- SnGe2C (space group R3m): GGA-PBEsol K0 89 GPa
- MgHfZrPd (space group P4mm): r²SCAN formation energy per atom -0.41 eV atom⁻¹
- Sr2Ba2AsSbI2 (space group P2/m): MACE-MPA-0 (machine-learned potential) modulus of rigidity (Hill average) 13.98 GPa, Young's modulus E in the Hill approximation 34.05 GPa, νH 0.218, polycrystalline P-wave velocity 2.948 km s⁻¹, aggregate shear-wave velocity VS 1.771 km s⁻¹, elastic-constant Debye temperature TD 167.9 K
- Al5InAs3Sb3 (space group P3m1), -1.5% (11-20) biaxial strain, out-of-plane dimension fixed: HSE theoretical smallest direct gap 1.115 eV, energy relative to the unstrained structure 5.874 meV per atom, mean biaxial stress (tension positive) -2.394 GPa
- InCd2KSe4 (space group I-42m), +3% (001) biaxial strain, out-of-plane dimension fixed: rSCAN theoretical bandgap energy 0.78 eV
- AlGa5P4As2 (space group P3m1), under uniaxial strain of +2% in the [11-20] direction: HSE (remark: without LO-TO splitting) highest-frequency Γ mode without LO–TO splitting 477 1/cm
- zinc-blende InSb (space group F-43m): mBJ theoretical bandgap energy 0.30 eV [experiment: band gap 0.17 eV (zincblende, 300 K)]
- PtZnCa2N (space group P4/mmm): r²SCAN elastic stiffness coefficient c33 174.1 GPa, elastic stiffness coefficient c44 45.15 GPa, Drude plasma energy ħω_p averaged over directions 4.409 eV, free-carrier plasma energy in the ab plane 4.186 eV, c-axis Drude plasma frequency 4.822 eV, directionally averaged resistivity–mean free path product 14.91 10⁻¹⁶ Ω m²
- Ru2MoTi3 (space group P4/mmm): r²SCAN a-axis length 3.079 Å, c 9.398 Å, mass per unit volume 8.235 g/cm^3, mean nearest-neighbor separation 2.672 Å, average nearest-neighbor distance around Ti (CN = 8) 2.682 Å
- Ga5InAs6 (space group P31m), under uniaxial strain of +1.5% in the [11-20] direction: r2SCAN+rVV10 theoretical smallest direct gap 0.515 eV
- B2PBi (space group R3m): GGA-PBEsol density of states N(E) averaged over approximately EF ± 0.2 eV 0.058 states/eV per atom, modulus of rigidity (Hill average) 84.24 GPa, Young's modulus E in the Hill approximation 202.6 GPa, elastic stiffness coefficient c11 231.4 GPa, elastic stiffness coefficient c12 55.19 GPa, elastic stiffness coefficient c13 44.58 GPa
- Ga2Fe2S5 (space group P-3m1), under uniaxial strain of +1.2% in the [11-20] direction: HSE (remark: not the ground state) theoretical bandgap energy 1.60 eV
- Ta2Ru (space group Fmmm): MACE-MPA-0 (machine-learned potential) mean atomic volume 16.6 A^3/atom
- NbMoN (space group P4/nmm): HSE elastic stiffness coefficient c33 578.2 GPa, elastic stiffness coefficient c44 148.8 GPa, νH 0.252, polycrystalline P-wave velocity 7.915 km s⁻¹, aggregate shear-wave velocity VS 4.557 km s⁻¹, elastic-constant Debye temperature TD 654.8 K
- Zn2Cd6SSe7 (space group P3m1), +3% (0001) biaxial strain: GGA-PBEsol mean atomic volume 27.1 A^3/atom
- NbTaHfC2 (space group Imm2), +2% (001) biaxial strain: r²SCAN maximum distance from Ta to its first-shell neighbors 2.227 Å, strain along the (001) plane normal -1.319 %
- CsBrF2 (space group R-3m), +1.5% (0001) biaxial strain, out-of-plane dimension fixed: r²SCAN (remark: without LO-TO splitting) highest-frequency Γ mode without LO–TO splitting 448 1/cm
- TaNbPt2S6Se2 (space group Cm): rVV10 mean atomic volume 20.4 A^3/atom
- LaCa2C2 (space group R-3m), constrained to the Ca2LaN2 lattice: LDA density of states N(E) averaged over approximately EF ± 0.2 eV 1.302 states/eV per atom
- TaGdSbO (space group P4/nmm): HSE theoretical bandgap energy 0.00 eV
- h-BN (space group P6_3/mmc), [0001]–[1-100] shear strain: +3%: rev-vdW-DF2 theoretical bandgap energy 4.19 eV [experiment: unstrained BN (hexagonal, P63/mmc): band gap 5.97 eV (bulk)]
- Al2LaCaSi2 (space group P-3m1): TM mean atomic volume 21.9 A^3/atom
- ZnNi3C (space group Pm-3m), +0.8% (001) biaxial strain: optB88-vdW density of states N(E) averaged over approximately EF ± 0.2 eV 0.962 states/eV per atom, energy relative to the unstrained structure 1.599 meV per atom, mean biaxial stress (tension positive) 2.924 GPa
- Co4MgTe2Se3 (space group P1): PET-OMat-S (machine-learned potential) formation energy per atom -0.17 eV atom⁻¹
- Mo2VTi2 (space group R-3m): MACE-MPA-0 (machine-learned potential) K0 158 GPa
- InYN2 (space group I4_1/amd): r²SCAN elastic stiffness coefficient c13 127.2 GPa, elastic stiffness coefficient c33 315.2 GPa, elastic stiffness coefficient c44 121.2 GPa, νH 0.251, polycrystalline P-wave velocity 6.624 km s⁻¹, aggregate shear-wave velocity VS 3.819 km s⁻¹
- Pt2MgSi (space group I4/mmm): HSE theoretical bandgap energy 0.00 eV
- β-Co2As2O7 (space group C2/m), under 15 GPa: HSE (remark: doubtful: two programs disagree under PBEsol) a-axis length 6.330 Å, distance from oxygen to the closest atom in its first coordination shell 1.655 Å, maximum distance from O to its first-shell neighbors 1.684 Å
- ZnAgPd2 (space group P-1): SG4 mean atomic volume 14.7 A^3/atom
- V2TaSi2 (space group P4/mbm): MACE-MPA-0 (machine-learned potential) K0 196 GPa
- Ta4TiN5 (space group P-6m2): HISS mean atomic volume 10.4 A^3/atom
- VTi3Hf2N6 (space group P-3m1): HSE density of states N(E) averaged over approximately EF ± 0.4 eV 0.362 states/eV per atom